Calculated properties

Task: estimate the r2SCAN+SOC result for a gallium substitutional on indium (Ga<sub>In</sub>) in In<sub>2</sub>SnO<sub>5</sub> (space group Cmcm, no. 63) (1 in 8) (remark: doubtful: it includes the strain energy of another functional's geometry).
Answer: substitutional energy -0.26 eV

Task: estimate the PET-OMat-S (machine-learned potential) result for a germanium substitutional on silicon (Ge<sub>Si</sub>) in CaZrSi<sub>2</sub>O<sub>7</sub> (space group C2, no. 5) (1 in 6).
Answer: substitutional energy 3.48 eV

Q: What does GAM give for a vanadium substitutional on cadmium (next to 4 Te) in Mg<sub>2</sub>Cd<sub>2</sub>SeTe<sub>3</sub> (space group R3m, no. 160) (1 in 8) (remark: doubtful: it includes the strain energy of another functional's geometry)?
A: The substitutional energy is 1.50 eV.

Task: estimate the DFT-r2SCAN result for Sb substituting for Ge (site 1 of 4) in LaYNi2Ge4 (space group C2) (1 in 16).
Answer: substitutional energy 0.39 eV

Task: estimate the r2SCAN+SOC result for a nitrogen substitutional on sulfur (N<sub>S</sub>) in Pd<sub>3</sub>Sn<sub>2</sub>S<sub>2</sub> (space group I2<sub>1</sub>3, no. 199) (1 in 8) (remark: doubtful: it includes the strain energy of another functional's geometry).
Answer: substitutional energy 2.15 eV

Q: What does PET-OMat-S+D3(BJ) (machine-learned potential) give for a sodium substitutional on tantalum (Na<sub>Ta</sub>) in trirutile zinc tantalate (1 in 8)?
A: The substitutional energy is 12.26 eV.

Q: What does DFT-PBEsol give for a cadmium substitutional on gallium (Cd<sub>Ga</sub>) (site 4 of 6) in Ga<sub>2</sub>PSb (space group P1, no. 1) (1 in 12)?
A: The substitutional energy is 0.85 eV.

Task: estimate the PET-OMat-S (machine-learned potential) result for a platinum substitutional on copper (Pt<sub>Cu</sub>) in chalcopyrite CuBS<sub>2</sub> (1 in 8).
Answer: substitutional energy 1.52 eV

Task: estimate the DFT-r2SCAN result for a mercury substitutional on gallium (Hg<sub>Ga</sub>) in Mn<sub>3</sub>GaC (space group R-3m, no. 166) (1 in 7).
Answer: substitutional energy 0.27 eV

Q: What does DFT-r2SCAN give for a ruthenium substitutional on platinum (Ru<sub>Pt</sub>) (next to 6 Te) in mitrofanovite Pt<sub>3</sub>Te<sub>4</sub> (space group R-3m, no. 166) (1 in 12)?
A: The substitutional energy is 0.95 eV.

Task: estimate the rVV10 result for an iodine substitutional on selenium (I<sub>Se</sub>) (site 1 of 4) in ZrSn<sub>3</sub>Se<sub>8</sub> (space group P-1, no. 2) (1 in 16).
Answer: substitutional energy -0.74 eV

Q: What does DFT-r2SCAN give for a chromium substitutional on niobium (Cr<sub>Nb</sub>) in WC-type niobium mononitride (space group P-6m2, no. 187) (1 in 18)?
A: The substitutional energy is 2.27 eV.

Task: estimate the SevenNet-0 (machine-learned potential) result for a thallium substitutional on mercury (Tl<sub>Hg</sub>) in Mg<sub>3</sub>HgZn<sub>2</sub>Te<sub>6</sub> (space group P3m1, no. 156) (1 in 4).
Answer: substitutional energy 0.00 eV

Q: What does mBEEF give for a sodium substitutional on arsenic (Na<sub>As</sub>) in Cu<sub>3</sub>AsS<sub>4</sub> (space group P-43m, no. 215) (1 in 4) (remark: doubtful: it includes the strain energy of another functional's geometry)?
A: The substitutional energy is -0.58 eV.

Task: estimate the r2SCAN+SOC result for a lead substitutional on ruthenium (Pb<sub>Ru</sub>) (site 2 of 2) in 9R-barium ruthenium trioxide (space group R-3m, no. 166) (1 in 6) (remark: doubtful: it includes the strain energy of another functional's geometry).
Answer: substitutional energy 2.23 eV

Task: estimate the SOGGA result for Sb substituting for Cu (site 1 of 2) in Ba2Cu3O4Br2 (space group Fmmm) (1 in 9) (remark: doubtful: it includes the strain energy of another functional's geometry).
Answer: substitutional energy -2.01 eV

Task: estimate the r2SCAN+rVV10 result for a germanium substitutional on phosphorus (Ge<sub>P</sub>) in Al<sub>4</sub>PAs<sub>3</sub> (space group I-42m, no. 121) (1 in 5).
Answer: substitutional energy 2.51 eV

Q: What does DFT (LDA) give for an antimony substitutional on tellurium (Sb<sub>Te</sub>) (site 5 of 5) in Zr<sub>4</sub>SnSe<sub>5</sub>Te<sub>5</sub> (space group P3m1, no. 156) (1 in 15) (remark: doubtful: it includes the strain energy of another functional's geometry)?
A: The substitutional energy is 1.46 eV.

Task: estimate the DFT-r2SCAN result for Cd substituting for In in Au3Ag7In2 (space group P2/m) (1 in 4).
Answer: substitutional energy 0.15 eV

Q: What does PET-MAD-S 1.6 (machine-learned potential) give for Sn substituting for Bi (site 1 of 3) in La6SbBi5 (space group C2/m) (1 in 15)?
A: The substitutional energy is 1.30 eV.

Task: estimate the r2SCAN+SOC result for an indium substitutional on magnesium (In<sub>Mg</sub>) (site 2 of 2) in Ba<sub>5</sub>CaMg<sub>4</sub> (space group P4/mmm, no. 123) (1 in 16) (remark: doubtful: it includes the strain energy of another functional's geometry).
Answer: substitutional energy -1.10 eV

Q: What does DFT-PBEsol give for a fluorine substitutional on boron (F<sub>B</sub>) in VB<sub>2</sub> (vanadium diboride) (space group P-3m1, no. 164) (1 in 36)?
A: The substitutional energy is 3.19 eV.

Q: What does DFT (LDA) give for a silicon substitutional on gallium (Si<sub>Ga</sub>) in MAX-phase niobium gallium carbide (1 in 8) (remark: doubtful: it includes the strain energy of another functional's geometry)?
A: The substitutional energy is -0.06 eV.

Task: estimate the r2SCAN-L result for a lithium substitutional on zinc (Li<sub>Zn</sub>) (site 3 of 3) in Sc<sub>4</sub>AuZn<sub>3</sub> (space group P4/mmm, no. 123) (1 in 12) (remark: doubtful: it includes the strain energy of another functional's geometry).
Answer: substitutional energy 0.85 eV